Simulation summary

Crystal  Case  Method  Remark  Eb (positive if bound) vs. F_i at a depth of 6.5 Å in Si, at EF = Ev(Si) [eV]  Energy released on capture of an interstitial F atom from 6.5 Å inside the Si with the Fermi level midway between the VBM and CBM of Si [eV]  Eb (relative to F_i at 6.5 Å depth in Si, EF = EC of Si, positive if bound) [eV]
Si dangling bond (backed by two Si and one O) with added F near the interface of HfO2/nitrided SiO2 on Si(001)  depth 0.4 Å in the Si, upper (001) face against SiO2, interface 1  HSE06  one site in one model; the site was built around H, so may be tight; a lower structure may be missing; not checked against measurements  2.53  3.38  3.41